First-principles data

Ni2AuTa (I4/mmm, no. 139), on the lattice of TaRhNi2
functional: PBEsol
electronic DOS in a window of about ±0.2 eV centered on the Fermi energy: 0.732 states/eV per atom
average Fermi velocity: 2.689 10⁵ m/s
largest single-site spin moment (m_max): 0.000 Bohr magnetons

Pd3Fe (I4/mmm, no. 139)
functional: PBEsol
electronic DOS in a window of about ±0.2 eV centered on the Fermi energy: 0.733 states/eV per atom
average Fermi velocity: 3.057 10⁵ m/s
spin polarisation in the vicinity of the Fermi level: -41.18 %
GH: 73.25 GPa
Young's modulus (Voigt–Reuss–Hill average): 195.8 GPa
elastic stiffness constant C11: 247.5 GPa

Li5AgCu4 (Cmmm), -2.25% uniaxial strain along [100]
functional: mBEEF
electronic DOS in a window of about ±0.2 eV centered on the Fermi energy: 0.295 states/eV per atom

Ta2Nb2CN (P3m1), +2% biaxial strain in the (11-20) plane, other dimensions held
functional: AM05
electronic DOS in a window of about ±0.2 eV centered on the Fermi energy: 0.389 states/eV per atom
strain energy per atom: 19.34 meV per atom
half-trace of the in-plane stress tensor (compression negative): 11.22 GPa

vanadium diphosphide (C2/m, no. 12)
functional: vdW-DF
electronic DOS in a window of about ±0.2 eV centered on the Fermi energy: 0.141 states/eV per atom

Al2In2AsSb3 (R3m, no. 160), on the lattice of In2Al2PSb3
functional: GAM
electronic DOS in a window of about ±0.2 eV centered on the Fermi energy: 0.041 states/eV per atom

Au2Pt (C2/m, no. 12), -1.2% uniaxial strain along [100]
functional: PBEsol
electronic DOS in a window of about ±0.2 eV centered on the Fermi energy: 0.544 states/eV per atom
uniaxial normal stress (compression negative): -0.702 GPa

W5Mo2 (R-3m, no. 166), on the lattice of Ta2W5
functional: HSE06
electronic DOS in a window of about ±0.2 eV centered on the Fermi energy: 0.358 states/eV per atom

InFe2Ge (Fm-3m, no. 225)
functional: LDA
remark: not the ground state
electronic DOS in a window of about ±0.2 eV centered on the Fermi energy: 1.097 states/eV per atom
average Fermi velocity: 2.402 10⁵ m/s
largest single-site spin moment (m_max): 0.000 Bohr magnetons

HfNbO4 (I-4m2), at 16 GPa
functional: AM05
electronic DOS in a window of about ±0.2 eV centered on the Fermi energy: 0.537 states/eV per atom

IrAl2 (Pmmm, no. 47), on the lattice of Al2Cu
functional: HSE06
remark: doubtful
electronic DOS in a window of about ±0.2 eV centered on the Fermi energy: 0.231 states/eV per atom

Nb4N3 (Cmmm)
functional: r²SCAN+D3(BJ)
electronic DOS in a window of about ±0.2 eV centered on the Fermi energy: 0.471 states/eV per atom